## Pd2CuIn (I4/mmm)
vdW-DF3-opt1 results
remark: doubtful: it includes the strain energy of another functional's geometry
ΔHf: -0.41 eV per atom

## MoTe2 (molybdenum ditelluride) (P-6m2, No. 187)
PBEsol+DMFT results
largest long-lived d-shell local moment in the paramagnetic state: 0.045 μ_B
max. d-shell μ_inst: 1.785 μ_B

## Cr4GeC2As (P-6m2, No. 187), N incorporated on the C sublattice, 1 in every 8 substituted
PBEsol+DMFT results
largest long-lived d-shell local moment in the paramagnetic state: 0.635 μ_B
max. d-shell μ_inst: 2.048 μ_B

## Cs2TiF6 (cesium hexafluorotitanate) (Fm-3m, No. 225), (110) facet, film thickness 12.7 Å
MS-PBEl results
CBM depth below vacuum: 2.69 eV

## MgInAlO4 (Cm), Si substituting for Al (4-fold site), 1 in 4
MVS results
remark: doubtful
total spin magnetic moment of the cell: 0.121 μ_B
largest local spin magnetic moment μ_spin: 0.028 μ_B

## Pd9Nb2Sb (P4/mmm, No. 123), neutral C interstitial defect, supercell size: 24 atoms, reference: pure elements
r2SCAN-L results
remark: doubtful: it includes the strain energy of another functional's geometry
E_form: 1.65 eV

## Bi2STeI2 (Pm, No. 6), isolated sheet, layer count 3
r2SCAN+D3(BJ) results
remark: doubtful
CBM depth below vacuum: 5.38 eV

## SnIrHf (F-43m, No. 216), (110) facet, film thickness 8.9 Å
DFT-HSE06 results
work function Φ: 3.98 eV

## Sn2Ca3O7 (Cmc21, No. 36), N incorporated on the O sublattice (next to 2 Ca and 2 Sn), 1 in every 14 substituted
DFT (LDA) results
total spin magnetic moment of the cell: 0.998 μ_B
largest local spin magnetic moment μ_spin: 0.525 μ_B

## Ru3MoTi4 (P4/mmm, No. 123)
DFT-r2SCAN results
lattice parameter a: 3.075 Å
lattice constant c: 12.46 Å

## Al2Cu3Y (Cmcm, No. 63), neutral antisite Y on the Al sublattice, supercell size: 24 atoms, reference: pure elements
DFT-HSE06 results
remark: doubtful: it includes the strain energy of another functional's geometry
E_form: 2.51 eV

## Rh4Sc (I4/m, No. 87), (110) facet, film thickness 4.3 Å
DFT-PBEsol results
E_surf: 2.60 J m⁻²

## PtNi4CuAl6 (P4mm)
DFT-PBEsol results
DOS within ~0.4 eV of EF: 0.348 states/eV per atom

## IrPdPtAgO6 (R3)
DFT-PBEsol results
bulk modulus K: 181 GPa

## SrAs3 (strontium triarsenide) (C2/m, No. 12), Ge incorporated on the As sublattice (6-fold site), Ge doping level: 8.33%
DFT-PBEsol results
DOS within ~0.4 eV of EF: 0.184 states/eV per atom

## ε-iron carbide, neutral C vacancy, 24-atom supercell
DFT-HSE06 results
DOS within ~0.4 eV of EF: 0.355 states/eV per atom
spin polarisation of the electronic states near the Fermi level: -45.99 %
total spin magnetic moment of the cell: 50.07 μ_B
largest local spin magnetic moment μ_spin: 3.104 μ_B

## VHf2TaC4 (R-3m), Nb substituting for Hf, 1 in 8
PET-MAD-S 1.6 (machine-learned potential) results
ΔE_sub: 0.85 eV

## InGa3AlP5 (Cm)
r2SCAN+D4 results
harmonic mean of the directional hole effective masses: 0.394 mₑ

## NiVGe (Pnma, No. 62), (001) facet, film thickness 10.5 Å
DFT-PBEsol results
work function Φ: 4.47 eV

## GaPtHf (P-62c, No. 190), Sc incorporated on the Hf sublattice, 1 in every 12 substituted
DFT-HSE06 results
remark: doubtful: it includes the strain energy of another functional's geometry
ΔE_sub: -0.40 eV

## GeBiTe3 (P-1, No. 2), Al incorporated on the Ge sublattice, 1 in every 6 substituted
MACE-MPA-0 (machine-learned potential) results
ΔE_sub: -0.63 eV

## Nb3Ti2N5 (C2/m, No. 12), (001) facet, film thickness 4.8 Å
DFT-r2SCAN results
work function Φ: 3.42 eV

## Pt2RbS3 (R-3m, No. 166), Co incorporated on the Pt sublattice (6-fold site), 1 in every 8 substituted
DFT-HSE06 results
calculated max. energy gap near EF: 1.791 eV
calculated HOMO-LUMO energy gap ΔEHL: 0.000 eV

## Sn2GaSb (I-42d, No. 122), Pb incorporated on the Ga sublattice, 1 in every 8 substituted
DFT-r2SCAN results
lattice parameter a: 6.421 Å
lattice constant c: 12.87 Å
average distance from the impurity site to the 4 nearest atoms: 2.895 Å
relative change in volume per atom: 2.565 %

## NiCoGe, slab model of the (10-10) surface, thickness t ≈ 11 Å (ordered-cell indices), Ru substitution at the outermost Co sites
DFT-r2SCAN results
net magnetization: 0.34 Bohr magnetons per atom

## ordered Zr0.8Ti0.2N (I4/m, No. 87), (110) facet, film thickness 20.1 Å
DFT-HSE06 results
remark: doubtful: it includes the strain energy of another functional's geometry
E_surf: 2.29 J m⁻²

## GaAl5P4As2 (Cm)
DFT (LDA) results
calculated max. energy gap near EF: 1.438 eV
calculated HOMO-LUMO energy gap ΔEHL: 1.438 eV

## ordered In1.5Ga0.5NAs (Cm, No. 8), neutral In vacancy (next to 1 N), 48-atom supercell
N12 results
remark: doubtful
total spin magnetic moment of the cell: 0.250 μ_B
largest local spin magnetic moment μ_spin: 0.073 μ_B

## Au2Ti (I4/mmm, No. 139), Rh incorporated on the Ti sublattice, 1 in every 9 substituted
DFT-PBEsol results
lattice parameter a: 3.405 Å
lattice constant c: 8.481 Å
average distance from the impurity site to the 10 nearest atoms: 2.826 Å
relative change in volume per atom: -0.340 %

## TaAu2Cu (P4mm), (110) surface, 10.1 Å film
EAM (force field) results
E_surf: 1.38 J m⁻²

## ordered Cs0.5K0.5PtO2 (Amm2, No. 38), (010) facet, film thickness 10.2 Å
DFT-r2SCAN results
⟨dNN⟩: 2.168 Å
z_max − z_min of the slab's atomic positions: 8.022 Å
minimum nearest-neighbour distance: 1.954 Å

## Zn2YBaGe2 (P63/mmc, No. 194), Ag incorporated on the Zn sublattice, 1 in every 12 substituted
DFT-HSE06 results
remark: doubtful: it includes the strain energy of another functional's geometry
ΔE_sub: 0.05 eV